formula & system & method & result \\
\hline
gaseous TiHF⁺ & doublet, cation of: fluorohydridotitanium & ωB97X-D3(BJ) & Ti–H separation 1.656 Å; Ti–F separation 1.701 Å; θ(F–Ti–H) 113 ° \\
gaseous TiH4 & name: titanium tetrahydride & ωB97X-D3(BJ) & central atom–ligand distance d(Ti–H) 1.690 Å; H–Ti–H angle 109 ° \\